Simulation summary

## Cs₂NiPd₂Se₄ (Fmmm)
PBE results
mixing energy relative to Cs₂Ni₃Se₄ and Cs₂Pd₃Se₄ in the Fmmm structure: -3.658 meV/atom
Hill shear modulus: 5.14 GPa
VRH Young's modulus: 13.91 GPa
highest Γ-point phonon frequency of the simulation cell: 291.2 cm⁻¹
polycrystalline Poisson's ratio ν (Hill average): 0.354
polycrystalline longitudinal elastic wave velocity vl: 2.106 km s⁻¹